Computed values

| formula | case | functional | remark | C_Q (e²qQ/h) of ⁶⁷Zn [MHz] |
|---|---|---|---|---|
| amorphous In-Ga-Zn oxide (In:Ga:Zn = 2:1:3) | Zn atom (bonded to 4 O; 3.61 Å from the defect) at interstitial H (charge -1; as H on metal; nearest metals Ga at 1.6 Å, Zn at 1.9 Å, Zn at 3.1 Å, In at 3.2 Å and In at 3.3 Å) | HSE06 on r²SCAN geometries | such values missed their lab check; a learned potential made the glass; usually not the lowest form at this charge; includes a lasting rearrangement of the glass | 18.8 |